Simulation summary

[HSEsol+SOC] AlYI4 (C2/m, monoclinic): computed bandgap energy = 1.03 eV
[PBE0] KTlZn2F6 (Fm-3m): computed bandgap energy = 6.41 eV
[HISS] InGaSe2I2 (Cm): computed bandgap energy = 2.42 eV
[rev-vdW-DF2] PtIr2Si4 (R-3m), at 3 GPa: computed bandgap energy = 0.00 eV
[HSE] Pb3Zn2Te5 (I-4m2): computed bandgap energy = 0.79 eV
[r2SCAN+SOC] NbLi3O4 (I4/mmm, tetragonal), at 4.5 GPa: computed bandgap energy = 1.63 eV
[LDA] LaCuGe3 (I4mm): computed bandgap energy = 0.00 eV
[B1WC] AlIn3SbAs3 (Pm): computed bandgap energy = 0.26 eV